First-principles data

Formula & Symmetry & System & Functional & Remark & Result \\
\hline
cubic Y2O3 & Ia-3 & Al on Y's site next to F on O's site, in its lowest form at each charge & r2SCAN meta-GGA & its two charges lie on unlike sites or axes; not checked against measurements & acceptor ionization energy (0/-1) 4.45 eV; pressure coefficient of the energy separation from the VBM up to the (0/-1) level 76 meV/GPa; pressure dependence of the (0/-1) level depth below E$_{C}$, d(E$_{C}$ − E$_{T}$)/dP -48 meV/GPa \\
binding of C$_{2}$H$_{3}$O$_{2}$⁻ to [Zn(C$_{2}$H$_{3}$O$_{2}$)$_{2}$(H$_{2}$O)$_{4}$] in water to give [Zn(C$_{2}$H$_{3}$O$_{2}$)$_{3}$(H$_{2}$O)$_{3}$]⁻ and H$_{2}$O & - & ligand, in any protonation state: acetate & ωB97M-V/SMD//B3LYP-D4 with no outer waters & this method missed its lab check; the method's mean absolute error on like measurements is 9.3 log units & log10 of the association constant at 25 °C 3.8; standard reaction free energy ΔG° at 25 °C -21.8 kJ mol⁻¹ \\
clean anatase TiO$_{2}$(101) surface & - & ordered monolayer of the carboxylic acid C12H22O2 (R-COOH → RCOO* + H*, R = undec-10-enyl, H* on a surface anion), 5.17 molecules per nm², 2 per cell & optB88-vdW on rev-vdW-DF2 geometries & this kind of calculation missed its lab check; such changes were mostly too negative & coating-induced work function change Δφ from the vacuum level shift under flat-band conditions -0.40 eV \\
amorphous InGaZnO4 of low density (5.24 g/cm³) & - & O atom (bonded to 2 In and 2 Zn; to 1 In, 1 Ga and 2 Zn without the defect; 3.17 Å from the defect) at an O vacancy with one H 4.2 Å away (charge -1; as H on metal; the missing O was bonded to 2 In and 1 Zn; the metals nearest to the vacant site are In at 1.6 Å, In at 1.8 Å, Zn at 2.2 Å, Zn at 2.6 Å and In at 3.4 Å) & HSE06 on r2SCAN geometries & such values missed their lab check; a learned potential made the glass; metals trap two of the electrons, and in HSE06 such forms are almost never as stable as charge +1 & electric quadrupole coupling constant C_Q of the O-17 nucleus 2.46 MHz \\